Computed values

Within PBEsol (partly with r²SCAN force constants) + T-matrix and Boltzmann transport, an Al interstitial defect in zinc blende gallium(III) arsenide (q = +3, defect density 1×10²⁰ cm⁻³, without phonon-carrier scattering) (remark: the same calculation in r2SCAN missed its lab check on dopants that give free carriers; the defect's scattering is probably a little low) is found to have a lattice thermal conductivity at 300 K (free paths limited by boundaries to 20 nm) of 4.32 W/(m K), a lattice thermal conductivity at 300 K (free paths limited by boundaries to 100 nm) of 8.02 W/(m K) and a lattice thermal conductivity at 300 K (free paths limited by boundaries to 1000 nm) of 14.7 W/(m K).
A Ca-on-C substitution in 4H-silicon carbide (4H polytype, hexagonal (h) C site, charge -1, 1 unpaired electron, Ca relaxed off the site, no free-carrier scattering, 1e20 defects/cm³, averaged over directions) was studied in r²SCAN + T-matrix and Boltzmann transport (remark: this method missed its lab check on dopants that give free carriers; the defect's scattering is probably a little low; leaves out scattering by the defect's spin or reorientation; rough, as an atom is too loosely held to be harmonic; its structure depends on the supercell's size), where its lattice thermal conductivity at 300 K (with only the defect's force-constant change) equals 175 W/(m K).
Within HSE06 (partly with r²SCAN force constants) + T-matrix and Boltzmann transport, a Sn-on-Ge substitution in rutile germanium oxide (charge state 0, defect concentration 1×10²⁰ cm⁻³, orientational average) (remark: the same calculation in r2SCAN missed its lab check) is found to have a lattice thermal conductivity at 300 K (free paths limited by boundaries to 20 nm) of 14.0 W/(m K), a lattice thermal conductivity at 300 K (free paths limited by boundaries to 100 nm) of 24.2 W/(m K) and a lattice thermal conductivity at 300 K (free paths limited by boundaries to 1000 nm) of 36.7 W/(m K).
Within HSE06 (partly with r²SCAN force constants) + T-matrix and Boltzmann transport, a W-on-Al substitution in wurtzite aluminum nitride (space group P63mc) (charge state +3, free-carrier scattering neglected, defect concentration 1 × 10²⁰ cm⁻³, directionally averaged) (remark: the same calculation in r2SCAN missed its lab check on dopants that give free carriers) is found to have a lattice thermal conductivity at 300 K (with only the defect's mass change) of 121 W/(m K).
A Sn-on-In substitution in zinc blende indium(III) phosphide (q = +1, defect density 1×10²⁰ cm⁻³, without phonon-carrier scattering) was studied in r²SCAN + T-matrix and Boltzmann transport (remark: this method missed its lab check on dopants that give free carriers; the defect's scattering is probably a little low), where its lattice thermal conductivity at 300 K (free paths limited by boundaries to 20 nm) equals 4.66 W/(m K), its lattice thermal conductivity at 300 K (free paths limited by boundaries to 100 nm) equals 12.4 W/(m K) and its lattice thermal conductivity at 300 K (free paths limited by boundaries to 1000 nm) equals 30.6 W/(m K).
H on N's site in wurtzite InN (space group P63mc) (charge +2, no free-carrier scattering, 1e20 defects/cm³, averaged over directions) was studied in r²SCAN + T-matrix and Boltzmann transport (remark: this method missed its lab check on dopants that give free carriers; the defect's scattering is probably a little low; rough, as an atom is too loosely held to be harmonic), where its lattice thermal conductivity at 300 K (with only the defect's force-constant change) equals 37.8 W/(m K).
A W-on-Sn substitution in rutile stannic oxide (space group P42/mnm) (charge state +2, free-carrier scattering neglected, directionally averaged) was studied in r²SCAN + T-matrix and Boltzmann transport (remark: this method missed its lab check on dopants that give free carriers; the defect's scattering is probably a little low; the change in the bonds probably reaches beyond the atoms calculated), where its lattice thermal conductivity at 300 K (1e17 defects/cm³) equals 47.1 W/(m K), its lattice thermal conductivity at 300 K (1e18 defects/cm³) equals 46.8 W/(m K), its lattice thermal conductivity at 300 K (1e19 defects/cm³) equals 44.5 W/(m K), its lattice thermal conductivity at 300 K (1e20 defects/cm³) equals 32.6 W/(m K) and its lattice thermal conductivity at 300 K (1e21 defects/cm³) equals 15.0 W/(m K).
Within PBEsol (partly with r²SCAN force constants) + T-matrix and Boltzmann transport, Sb on Al's site in alpha-Al2O3 (space group R-3c) (neutral, 1e20 defects/cm³, averaged over directions) (remark: the same calculation in r2SCAN missed its lab check; may not be converged in the phonon mesh) is found to have a lattice thermal conductivity at 300 K (with only the defect's mass change) of 28.0 W/(m K) and a lattice thermal conductivity at 300 K (with only the defect's force-constant change) of 29.9 W/(m K).
Within PBEsol (partly with r²SCAN force constants) + T-matrix and Boltzmann transport, a Ru-on-B substitution in c-boron arsenide (defect charge +1, carrier-phonon scattering not included) (remark: the same calculation in r2SCAN missed its lab check on dopants that give free carriers; from a small supercell, whose images affect the defect strongly) is found to have a lattice thermal conductivity at 300 K (1e17 defects/cm³) of 1230 W/(m K), a lattice thermal conductivity at 300 K (1e18 defects/cm³) of 1080 W/(m K), a lattice thermal conductivity at 300 K (1e19 defects/cm³) of 546 W/(m K), a lattice thermal conductivity at 300 K (1e20 defects/cm³) of 151 W/(m K) and a lattice thermal conductivity at 300 K (1e21 defects/cm³) of 46.0 W/(m K).
Sn on Zn's site in ZnInGaO4 (space group R3m) (ordered model, charge +2, no free-carrier scattering, 1e20 defects/cm³) was studied in r²SCAN + T-matrix and Boltzmann transport (remark: this method missed its lab check on dopants that give free carriers; the defect's scattering is probably a little low; the real, disordered material conducts heat much less well), where its lattice thermal conductivity at 300 K (perpendicular to c) equals 23.5 W/(m K) and its lattice thermal conductivity at 300 K (along c) equals 17.9 W/(m K).
A Sn-on-In substitution in c-indium sesquioxide (In(S6) site, q = +1, without phonon-carrier scattering, n_def = 1e20 cm⁻³) was studied in r²SCAN + T-matrix and Boltzmann transport (remark: this method missed its lab check on dopants that give free carriers; the defect's scattering is probably a little low), where its lattice thermal conductivity at 300 K (free paths limited by boundaries to 20 nm) equals 3.76 W/(m K), its lattice thermal conductivity at 300 K (free paths limited by boundaries to 100 nm) equals 6.33 W/(m K) and its lattice thermal conductivity at 300 K (free paths limited by boundaries to 1000 nm) equals 10.7 W/(m K).
Within PBEsol (partly with r²SCAN force constants) + T-matrix and Boltzmann transport, a Hf-on-Mg substitution in periclase (magnesia) (q = +2, defect density 1×10²⁰ cm⁻³, without phonon-carrier scattering) (remark: the same calculation in r2SCAN missed its lab check on dopants that give free carriers; the defect's scattering is probably a little low) is found to have a lattice thermal conductivity at 300 K (free paths limited by boundaries to 20 nm) of 15.7 W/(m K), a lattice thermal conductivity at 300 K (free paths limited by boundaries to 100 nm) of 23.1 W/(m K) and a lattice thermal conductivity at 300 K (free paths limited by boundaries to 1000 nm) of 29.1 W/(m K).
Zn on Zr's site in monoclinic ZrO2 (space group P21/c) (charge -2, no free-carrier scattering, 1e20 defects/cm³, averaged over directions) was studied in r²SCAN + T-matrix and Boltzmann transport (remark: this method missed its lab check on dopants that give free carriers; the defect's scattering is probably a little low; the host's anharmonic force constants fit less well than usual), where its lattice thermal conductivity at 300 K (free paths limited by boundaries to 20 nm) equals 4.47 W/(m K), its lattice thermal conductivity at 300 K (free paths limited by boundaries to 100 nm) equals 6.15 W/(m K) and its lattice thermal conductivity at 300 K (free paths limited by boundaries to 1000 nm) equals 7.88 W/(m K).
Within HSE06 (partly with r²SCAN force constants) + T-matrix and Boltzmann transport, oxygen vacancies in alpha-gallia (space group R-3c) (q = +2, defect density 1×10²⁰ cm⁻³, without phonon-carrier scattering) (remark: the same calculation in r2SCAN missed its lab check on dopants that give free carriers; the defect's scattering is probably a little low; the change in the bonds probably reaches beyond the atoms calculated; a lower structure may have been missed; this charge state may not be the stable one) is found to have a lattice thermal conductivity at 300 K (perpendicular to c) of 12.2 W/(m K) and a lattice thermal conductivity at 300 K (along c) of 13.3 W/(m K).
Within HSE06 (partly with r²SCAN force constants) + T-matrix and Boltzmann transport, a Zn interstitial defect in wurtzite gallium(III) nitride (charge state +2, free-carrier scattering neglected, defect concentration 1 × 10²⁰ cm⁻³, directionally averaged) (remark: the same calculation in r2SCAN missed its lab check on dopants that give free carriers; the defect's scattering is probably a little low) is found to have a lattice thermal conductivity at 300 K (free paths limited by boundaries to 20 nm) of 14.2 W/(m K), a lattice thermal conductivity at 300 K (free paths limited by boundaries to 100 nm) of 27.7 W/(m K) and a lattice thermal conductivity at 300 K (free paths limited by boundaries to 1000 nm) of 50.8 W/(m K).
Within PBEsol (partly with r²SCAN force constants) + T-matrix and Boltzmann transport, a Be-on-Al substitution in zinc blende aluminum antimonide (q = -1, defect density 1×10²⁰ cm⁻³, without phonon-carrier scattering) (remark: the same calculation in r2SCAN missed its lab check on dopants that give free carriers; the defect's scattering is probably a little low) is found to have a lattice thermal conductivity at 300 K (with only the defect's force-constant change) of 36.2 W/(m K).
Within r²SCAN + T-matrix and Boltzmann transport, a B interstitial defect in diamond cubic silicon (space group Fd-3m) (q = +1, defect density 1×10²⁰ cm⁻³, without phonon-carrier scattering) (remark: this method missed its lab check on dopants that give free carriers) is found to have a lattice thermal conductivity at 300 K (free paths limited by boundaries to 20 nm) of 13.7 W/(m K), a lattice thermal conductivity at 300 K (free paths limited by boundaries to 100 nm) of 28.3 W/(m K) and a lattice thermal conductivity at 300 K (free paths limited by boundaries to 1000 nm) of 54.6 W/(m K).
Within PBEsol (partly with r²SCAN force constants) + T-matrix and Boltzmann transport, O on N's site in BN (space group F-43m) (charge +1, no free-carrier scattering, 1e20 defects/cm³) (remark: the same calculation in r2SCAN missed its lab check on dopants that give free carriers; the defect's scattering is probably a little low) is found to have a lattice thermal conductivity at 300 K (with only the defect's force-constant change) of 721 W/(m K).
Within r²SCAN + T-matrix and Boltzmann transport, an Au-on-Zn substitution in wurtzite zinc(II) oxide (space group P63mc) (charge state -1, off-center Au, free-carrier scattering neglected, defect concentration 1×10²⁰ cm⁻³, directionally averaged) (remark: this method missed its lab check on dopants that give free carriers; the defect's scattering is probably a little low) is found to have a lattice thermal conductivity at 300 K (with only the defect's force-constant change) of 31.1 W/(m K).
Within PBEsol (partly with r²SCAN force constants) + T-matrix and Boltzmann transport, a Ge-on-As substitution in zinc blende indium(III) arsenide (space group F-43m) (q = -1, defect density 1×10²⁰ cm⁻³, without phonon-carrier scattering) (remark: the same calculation in r2SCAN missed its lab check on dopants that give free carriers; the defect's scattering is probably a little low; the change in the bonds probably reaches beyond the atoms calculated; the host's gap nearly or wholly closes in this functional) is found to have a lattice thermal conductivity at 300 K (free paths limited by boundaries to 20 nm) of 2.98 W/(m K), a lattice thermal conductivity at 300 K (free paths limited by boundaries to 100 nm) of 6.25 W/(m K) and a lattice thermal conductivity at 300 K (free paths limited by boundaries to 1000 nm) of 12.3 W/(m K).
Within r²SCAN + T-matrix and Boltzmann transport, interstitial Al in C (space group Fd-3m) (charge -1, no free-carrier scattering, 1e20 defects/cm³) (remark: this method missed its lab check on dopants that give free carriers) is found to have a lattice thermal conductivity at 300 K (free paths limited by boundaries to 20 nm) of 52.0 W/(m K), a lattice thermal conductivity at 300 K (free paths limited by boundaries to 100 nm) of 114 W/(m K) and a lattice thermal conductivity at 300 K (free paths limited by boundaries to 1000 nm) of 212 W/(m K).
Mg on Ge's site in diamond-cubic Ge (space group Fd-3m) (charge -2, no free-carrier scattering, 1e20 defects/cm³) was studied in PBEsol (partly with r²SCAN force constants) + T-matrix and Boltzmann transport (remark: the same calculation in r2SCAN missed its lab check on dopants that give free carriers; the host's gap nearly or wholly closes in this functional; sensitive to a small gap between the defect's levels), where its lattice thermal conductivity at 300 K (free paths limited by boundaries to 20 nm) equals 5.64 W/(m K), its lattice thermal conductivity at 300 K (free paths limited by boundaries to 100 nm) equals 10.0 W/(m K) and its lattice thermal conductivity at 300 K (free paths limited by boundaries to 1000 nm) equals 15.8 W/(m K).
Within PBEsol (partly with r²SCAN force constants) + T-matrix and Boltzmann transport, a Mo-on-Ga substitution in zinc blende gallium(III) phosphide (space group F-43m) (q = -1, defect density 1×10²⁰ cm⁻³, without phonon-carrier scattering) (remark: the same calculation in r2SCAN missed its lab check on dopants that give free carriers; the defect's scattering is probably a little low; from a small supercell, whose images affect the defect strongly) is found to have a lattice thermal conductivity at 300 K (with only the defect's force-constant change) of 68.8 W/(m K).
A Sc-on-Si substitution in beta-silicon nitride (space group P63/m) (charge state -1, free-carrier scattering neglected, defect concentration 1 × 10²⁰ cm⁻³, directionally averaged) was studied in PBEsol (partly with r²SCAN force constants) + T-matrix and Boltzmann transport (remark: the same calculation in r2SCAN missed its lab check on dopants that give free carriers; the defect's scattering is probably a little low; this method makes the pure crystal's conductivity far too high), where its lattice thermal conductivity at 300 K (with only the defect's force-constant change) equals 75.0 W/(m K).
Within r²SCAN + T-matrix and Boltzmann transport, a H interstitial defect in zinc blende boron phosphide (space group F-43m) (q = +1, defect density 1×10²⁰ cm⁻³, without phonon-carrier scattering) (remark: this method missed its lab check on dopants that give free carriers; rough, as an atom is too loosely held to be harmonic; its structure depends on the supercell's size) is found to have a lattice thermal conductivity at 300 K (with only the defect's force-constant change, as if it had no mass) of 217 W/(m K).